First-principles data

Formula & Space group & Theory & Result \\
\hline
Pd4Cu3 & #12 & r2SCAN meta-GGA & density 10.59 g/cm³; energy above competing phases 90 meV/atom; cohesive energy 4.03 eV/atom; states at Fermi level 0.67 per eV per atom \\
Cu2SiSeS2 & Imm2 & r2SCAN meta-GGA & density 4.45 g/cm³; energy above competing phases 5 meV/atom; cohesive energy 3.97 eV/atom \\